Computed values

Compound  Case  Functional  Remark  Lower principal strain of the electrode to fit the film (positive if tensile) [%]  Higher principal strain of the electrode to fit the film (positive if tensile) [%]
Hf₀.₅Zr₀.₅O₂(100) thin-film capacitor (tetragonal P42/nmc phase, Ir(110) electrodes, short-circuited)  8 cation planes thick, ordered alloy, clamped to the polar phase's lattice, pseudocubic indices, fourfold axis in the plane along the polar phase's long axis, fcc Ir strained to fit the film, abrupt single-domain model  r²SCAN+rVV10  not checked against measurements  -3.6  -1.8
tetragonal P4mm PbZr₀.₅Ti₀.₅O₃(001) slab between two Rh-terminated RhAl(001) contacts held at the same potential  17 cation planes thick, ending in (Zr,Ti)O2, ordered alloy, CsCl-type RhAl strained to fit the film, abrupt single-domain model  r²SCAN+rVV10  not checked against measurements  -5.2  -5.2